| crystal | symmetry | theory | result |
|---|---|---|---|
| K₃CeU₂Te₆ | C2/m | r²SCAN+rVV10 | mean Bader basin volume (K) 22.4 Å³; mean Bader basin volume (Ce) 23.1 Å³; mean Bader basin volume (U) 24.7 Å³; mean Bader basin volume (Te) 51.2 Å³ |
| ThAuSi | P-6m2 | DFT-r2SCAN | mean Bader basin volume (Th) 22.6 Å³; mean Bader basin volume (Au) 25.8 Å³; mean Bader basin volume (Si) 18.4 Å³ |
| NdSe2 | P21/c | r²SCAN+rVV10 | mean Bader basin volume (Nd) 19.0 Å³; mean Bader basin volume (Se) 27.6 Å³ |
| MnTaTe₄ | P3̄m1 | r²SCAN+rVV10 | mean Bader basin volume (Mn) 11.9 Å³; mean Bader basin volume (Ta) 15.9 Å³; mean Bader basin volume (Te) 34.0 Å³ |
| NaLaP₂Se₆ | P1̄ | r²SCAN+rVV10 | mean Bader basin volume (Na) 10.7 Å³; mean Bader basin volume (La) 21.8 Å³; mean Bader basin volume (P) 14.5 Å³; mean Bader basin volume (Se) 33.6 Å³ |
| K₂AuH₃ | C2/c | DFT-r2SCAN | mean Bader basin volume (K) 23.5 Å³; mean Bader basin volume (Au) 33.1 Å³; mean Bader basin volume (H) 13.2 Å³ |
| MgCu | R3̄m | DFT-r2SCAN | mean Bader basin volume (Mg) 6.8 Å³; mean Bader basin volume (Cu) 24.5 Å³ |
| Zr₃MnCo₇Ir | R3m | DFT-r2SCAN | mean Bader basin volume (Zr) 13.4 Å³; mean Bader basin volume (Mn) 12.6 Å³; mean Bader basin volume (Co) 13.4 Å³; mean Bader basin volume (Ir) 20.3 Å³ |
| Rb₃LiOsO₄ | C2/c | DFT-r2SCAN | mean Bader basin volume (Rb) 24.9 Å³; mean Bader basin volume (Li) 2.9 Å³; mean Bader basin volume (Os) 20.0 Å³; mean Bader basin volume (O) 16.5 Å³ |
| VSbO₂Cl | P2₁/m | r²SCAN+U | mean Bader basin volume (V) 10.5 Å³; mean Bader basin volume (Sb) 18.2 Å³; mean Bader basin volume (O) 12.9 Å³; mean Bader basin volume (Cl) 25.1 Å³ |
| Rb₂UBr₂Cl₄ | C2/m | r²SCAN+U | mean Bader basin volume (Rb) 30.6 Å³; mean Bader basin volume (U) 19.1 Å³; mean Bader basin volume (Br) 42.4 Å³; mean Bader basin volume (Cl) 35.9 Å³ |
| GdCuAl2 | Cmmm | DFT-r2SCAN | mean Bader basin volume (Gd) 19.1 Å³; mean Bader basin volume (Cu) 23.8 Å³; mean Bader basin volume (Al) 17.0 Å³ |
| LaCe₃Y₂N₆ | C2/m | DFT-r2SCAN | mean Bader basin volume (La) 19.3 Å³; mean Bader basin volume (Ce) 17.8 Å³; mean Bader basin volume (Y) 13.7 Å³; mean Bader basin volume (N) 15.6 Å³ |
| Rb₂SrNiF₆ | Fm3̄m | r²SCAN+U | mean Bader basin volume (Rb) 25.2 Å³; mean Bader basin volume (Sr) 16.0 Å³; mean Bader basin volume (Ni) 8.7 Å³; mean Bader basin volume (F) 15.4 Å³ |
| vacancy-ordered double perovskite rubidium hexachlorotitanate | Fm3̄m | r²SCAN+rVV10 | mean Bader basin volume (Rb) 26.4 Å³; mean Bader basin volume (Ti) 8.1 Å³; mean Bader basin volume (Cl) 29.6 Å³ |
| NiPdAu | P4/nmm | DFT-r2SCAN | mean Bader basin volume (Ni) 10.8 Å³; mean Bader basin volume (Pd) 15.2 Å³; mean Bader basin volume (Au) 17.2 Å³ |
| CaScSe₂ | R3̄m | DFT-r2SCAN | mean Bader basin volume (Ca) 13.5 Å³; mean Bader basin volume (Sc) 11.8 Å³; mean Bader basin volume (Se) 32.9 Å³ |
| PrCdGa | P-62m | DFT-r2SCAN | mean Bader basin volume (Pr) 23.0 Å³; mean Bader basin volume (Cd) 24.2 Å³; mean Bader basin volume (Ga) 25.1 Å³ |
| Hf4Rh5Ir | C2/m | DFT-r2SCAN | mean Bader basin volume (Hf) 12.4 Å³; mean Bader basin volume (Rh) 18.6 Å³; mean Bader basin volume (Ir) 21.1 Å³ |
| Bi₃SeCl₇ | P3m1 | r²SCAN+rVV10 | mean Bader basin volume (Bi) 21.3 Å³; mean Bader basin volume (Se) 34.8 Å³; mean Bader basin volume (Cl) 33.4 Å³ |
| ZnMoTeO6 | P21212 | r²SCAN+rVV10 | mean Bader basin volume (Zn) 9.1 Å³; mean Bader basin volume (Mo) 10.1 Å³; mean Bader basin volume (Te) 15.3 Å³; mean Bader basin volume (O) 13.6 Å³ |
| ZrMnAl | Amm2 | DFT-r2SCAN | mean Bader basin volume (Zr) 16.8 Å³; mean Bader basin volume (Mn) 18.1 Å³; mean Bader basin volume (Al) 16.9 Å³ |
| LaSnSb₂ | C222₁ | r²SCAN+rVV10 | mean Bader basin volume (La) 23.3 Å³; mean Bader basin volume (Sn) 28.1 Å³; mean Bader basin volume (Sb) 33.8 Å³ |
| Pt₇Cu₃ | C2/m | DFT-r2SCAN | mean Bader basin volume (Pt) 16.1 Å³; mean Bader basin volume (Cu) 10.1 Å³ |
| Ba₄PtGa₃ | Pmm2 | DFT-r2SCAN | mean Bader basin volume (Ba) 32.8 Å³; mean Bader basin volume (Pt) 37.6 Å³; mean Bader basin volume (Ga) 33.4 Å³ |
| SrCo₄As₁₂ | Im3̄ | DFT-r2SCAN | mean Bader basin volume (Sr) 16.6 Å³; mean Bader basin volume (Co) 11.6 Å³; mean Bader basin volume (As) 18.9 Å³ |
| KAu₄In₂ | I4/mcm | DFT-r2SCAN | mean Bader basin volume (K) 21.0 Å³; mean Bader basin volume (Au) 24.7 Å³; mean Bader basin volume (In) 20.5 Å³ |
| PdCu₄Au | P2₁/m | DFT-r2SCAN | mean Bader basin volume (Pd) 15.8 Å³; mean Bader basin volume (Cu) 11.2 Å³; mean Bader basin volume (Au) 17.9 Å³ |
| La₁₀Ge₃Bi₃ | P6̄2m | DFT-r2SCAN | mean Bader basin volume (La) 28.2 Å³; mean Bader basin volume (Ge) 37.0 Å³; mean Bader basin volume (Bi) 41.5 Å³ |
| C₈H₈BF₂LiN₂O₄ | P2₁/m | r²SCAN+rVV10 | mean Bader basin volume (Li) 3.2 Å³; mean Bader basin volume (B) 1.1 Å³; mean Bader basin volume (C) 8.0 Å³; mean Bader basin volume (O) 15.8 Å³; mean Bader basin volume (N) 22.0 Å³; mean Bader basin volume (H) 6.1 Å³ |
| ScAlPo3 | Ama2 | r²SCAN+rVV10 | mean Bader basin volume (Sc) 12.6 Å³; mean Bader basin volume (Al) 11.0 Å³; mean Bader basin volume (Po) 50.2 Å³ |
| Sc₃SbSe₂ | C2/c | DFT-r2SCAN | mean Bader basin volume (Sc) 11.8 Å³; mean Bader basin volume (Sb) 36.3 Å³; mean Bader basin volume (Se) 30.2 Å³ |